First-principles data

With HSE06 hybrid DFT, we obtain for RbGaSbH (space group P3m1) a calculated band gap of 1.4 eV.
Calculations on TmPtOS₂Cl (space group P-3m1, #164) with HSE06 hybrid DFT (remark: 4f levels left out) yield a calculated band gap of 1.3 eV.
Calculations on K₂Mo₂O₇ (space group P-1, #2) with HSE06 hybrid DFT yield a calculated band gap of 4.9 eV.
Calculations on PbF₂ (space group P6₃mc, #186) with r2SCAN meta-GGA yield a calculated band gap of 4.6 eV. Experimentally, PbF2 (phase not stated) has a band gap of 5.8 eV (300 K).